Simulation summary

Task: estimate the DFT-r2SCAN result for NaLiMgGeO$_{4}$ (space group Pc).
Answer: E$_{form}$ -2.28 eV/atom

Task: estimate the DFT-r2SCAN result for CeTaN$_{3}$ (space group P4mm).
Answer: E$_{form}$ -1.45 eV/atom

Task: estimate the DFT-r2SCAN result for GaAlTeO$_{6}$ (space group P312).
Answer: E$_{form}$ -1.93 eV/atom

Task: estimate the DFT-r2SCAN result for ScBe (space group Pm-3m).
Answer: E$_{form}$ -0.06 eV/atom

Q: What does DFT-r2SCAN give for K$_{2}$ZrSb$_{2}$O$_{6}$ (space group R-3m)?
A: The E$_{form}$ is -2.13 eV/atom.

Q: What does r²SCAN+rVV10 give for PbSe$_{6}$Br$_{2}$ (space group C2/m)?
A: The E$_{form}$ is -0.29 eV/atom.

Q: What does r²SCAN+rVV10 give for Li$_{2}$SiTe$_{3}$ (space group Cmc2$_{1}$)?
A: The E$_{form}$ is -0.61 eV/atom.

Q: What does DFT-r2SCAN give for LiIn$_{2}$P$_{2}$ (space group R-3m)?
A: The E$_{form}$ is -0.46 eV/atom.

Task: estimate the DFT-r2SCAN result for ZrNbFe$_{3}$Co (space group R3m).
Answer: E$_{form}$ -0.09 eV/atom

Q: What does DFT-r2SCAN give for Rb$_{2}$(N$_{3}$)Br (space group I4/mcm)?
A: The E$_{form}$ is -0.78 eV/atom.

Task: estimate the r²SCAN+rVV10 result for Cs$_{3}$Sn$_{2}$Br$_{9}$ (space group P-3m1).
Answer: E$_{form}$ -1.41 eV/atom

Task: estimate the DFT-r2SCAN result for TaIr$_{2}$Zn (space group I4/mmm).
Answer: E$_{form}$ -0.64 eV/atom

Q: What does DFT-r2SCAN give for HfTcH (space group P4/nmm) (ISPIN = 1)?
A: The E$_{form}$ is -0.41 eV/atom.

Task: estimate the DFT-r2SCAN result for CeIrN (space group P4$_{2}$/mmc).
Answer: E$_{form}$ -0.96 eV/atom

When Ni2Si (Pnma) is measured, the formation enthalpy is -33.6 kcal/mol (298 K).
Task: estimate the DFT-r2SCAN result for Ni$_{2}$Si (space group Fm-3m).
Answer: E$_{form}$ -0.38 eV/atom

Q: What does DFT-r2SCAN give for LuScAl$_{2}$ (space group Fm-3m)?
A: The E$_{form}$ is -0.44 eV/atom.

Q: What does DFT-r2SCAN give for PbGeP$_{2}$Se$_{6}$ (space group P2$_{1}$)?
A: The E$_{form}$ is -0.28 eV/atom.

Q: What does r²SCAN+rVV10 give for KCrF3 (space group I4/mcm)?
A: The E$_{form}$ is -2.90 eV/atom.

Task: estimate the r²SCAN+rVV10 result for La$_{2}$GeCl$_{2}$ (space group C2/m).
Answer: E$_{form}$ -1.92 eV/atom

Task: estimate the DFT-r2SCAN result for Pt$_{2}$SeBr$_{2}$ (space group I-4m2).
Answer: E$_{form}$ -0.38 eV/atom

Task: estimate the DFT-r2SCAN result for CePtN (space group P4/nmm).
Answer: E$_{form}$ -1.22 eV/atom

Task: estimate the DFT-r2SCAN result for Ra3Pd2PtCd3 (space group P-62m).
Answer: E$_{form}$ -0.47 eV/atom

Q: What does DFT-PBEsol give for Zr$_{2}$CSb (space group P6$_{3}$/mmc)?
A: The E$_{form}$ is -0.89 eV/atom.

Task: estimate the r²SCAN+rVV10 result for CaIrSi3 (space group I4mm).
Answer: E$_{form}$ -0.67 eV/atom

Q: What does r²SCAN+rVV10 give for Ba$_{2}$Sr$_{2}$SnTe$_{5}$ (space group Imm2)?
A: The E$_{form}$ is -1.68 eV/atom.

Q: What does r²SCAN+rVV10 give for ThIrBeSi$_{2}$ (space group I4mm)?
A: The E$_{form}$ is -0.76 eV/atom.

Q: What does DFT-r2SCAN give for Li$_{3}$WAl$_{4}$ (space group Im-3m)?
A: The E$_{form}$ is -0.13 eV/atom.

Task: estimate the DFT-r2SCAN result for Sc$_{2}$CuZn$_{3}$ (space group R-3m).
Answer: E$_{form}$ -0.36 eV/atom

Q: What does DFT-r2SCAN give for LaCuZnAsP (space group P3m1)?
A: The E$_{form}$ is -0.89 eV/atom.

Task: estimate the DFT-r2SCAN result for HfCuSiAs (space group P4/nmm).
Answer: E$_{form}$ -0.59 eV/atom

Q: What does DFT-r2SCAN give for HoIn3 (space group Pm-3m)?
A: The E$_{form}$ is -0.52 eV/atom.

Task: estimate the DFT-PBE result for YCCl (space group C2/m).
Answer: E$_{form}$ -1.29 eV/atom